[PET-OMat-S (machine-learned potential)] Ti4MoSe8 (space group No. 12): formation energy = -1.01 eV per atom
[SCAN+rVV10] PbMgS2 (space group No. 122): formation energy = -1.00 eV per atom
[OFR2] LaZn2GeSb (space group No. 129) (remark: doubtful: it includes the strain energy of another functional's geometry): formation energy = -0.43 eV per atom
[PBEsol] Rb2NaTa3S9 (space group No. 164): formation energy = -0.99 eV per atom
[PBEsol] Co3Rh2PtNi2 (space group No. 8): formation energy = 0.03 eV per atom
[r2SCAN+rVV10] MoSSe (space group No. 6): formation energy = -0.77 eV per atom
[HSE06] Ti5Ag3 (space group No. 123) (remark: doubtful): formation energy = -0.01 eV per atom
[r²SCAN] IrRh2Co2Pt3 (space group No. 69) (remark: doubtful: it includes the strain energy of another functional's geometry): formation energy = -0.05 eV per atom
[N12] Cd2ZnHgTe4 (space group Pmm2) (remark: doubtful: it includes the strain energy of another functional's geometry): formation energy = -0.32 eV per atom
[MACE-MPA-0 (machine-learned potential)] Ti12Cu3Ni (space group No. 139): formation energy = -0.09 eV per atom
[PBEsol] Au2InGa4 (space group C2/m): formation energy = -0.08 eV per atom
[WC] CrTi3C2N2 (space group No. 156) (remark: doubtful: it includes the strain energy of another functional's geometry): formation energy = -0.80 eV per atom
[PBEsol] VCrPt2 (space group P4/mmm) (remark: doubtful: the run may have ended in a false, metastable or unconverged electronic or spin state): formation energy = -0.36 eV per atom
[PBEsol+D3(BJ)] BeAu2F4 (space group I-42m) (remark: doubtful: it includes the strain energy of another functional's geometry): formation energy = -1.34 eV per atom
[OFR2] Hf4PtSe6Te4 (space group P3m1) (remark: doubtful: it includes the strain energy of another functional's geometry): formation energy = -1.07 eV per atom
[BLYP] ordered Sn0.1875Ge0.75Si0.0625 (space group No. 156): formation energy = 0.06 eV per atom